{"formula": "In6SbAs2P3 (10-10) surface", "sg": "No. 157", "case": "13.0 Å slab", "xc": "DFT-r2SCAN", "mean distance to the nearest neighbour [Å]": 2.575, "distance between the film's outermost nuclei [Å]": 11.43, "shortest distance between two atoms [Å]": 2.492}
{"formula": "B20 CoGe", "case": "neutral Ge on the Co site, supercell size: 32 atoms, chemical potential limit: Co-rich", "xc": "DFT (LDA)", "remark": "doubtful: it includes the strain energy of another functional's geometry", "defect formation energy [eV]": 4.2}
{"formula": "intermetallic PtCu5 (010) surface", "sg": "No. 65", "case": "5.4 Å slab", "xc": "MEAM (force field)", "surface energy [J/m²]": 1.3}
{"formula": "VRh2Sn", "sg": "I4/mmm", "xc": "DFT-PBEsol", "lattice constant a [Å]": 4.019, "lattice constant c [Å]": 7.336, "density [g/cm³]": 10.52, "mean distance to the nearest neighbour [Å]": 2.721, "shortest distance between two atoms [Å]": 2.721, "experiment": "a = 4.062, c = 7.291 Å (tetragonally distorted Heusler)"}
{"formula": "body-centered cubic Au (110) surface", "case": "9.2 Å slab", "xc": "EAM (force field)", "surface energy [J/m²]": 1.2, "experiment": "Au (fcc, Fm-3m): mean surface energy 1.4 J/m²"}
{"formula": "Cd2AsBr (11-20) surface", "sg": "No. 156", "case": "4.5 Å slab", "xc": "PET-MAD-S 1.6 (machine-learned potential)", "surface energy [J/m²]": 0.2}
{"formula": "Mg3ZnTeSe3", "sg": "No. 74", "xc": "PET-OMAD-S (machine-learned potential)", "shear modulus (Hill average) [GPa]": 34.30, "Young's modulus (Hill average) [GPa]": 86.10, "highest zone-centre vibration of the computed cell [cm⁻¹]": 299.4, "Poisson's ratio (Hill average)": 0.255, "longitudinal speed of sound in a polycrystal [km/s]": 4.611, "transverse speed of sound in a polycrystal [km/s]": 2.644}
{"formula": "SrCuSb (strontium copper antimonide)", "sg": "No. 194", "case": "substitutional Ge on the Sb site, substituted fraction x = 1/8", "xc": "DFT-r2SCAN", "remark": "doubtful", "substitution energy [eV]": 1.0}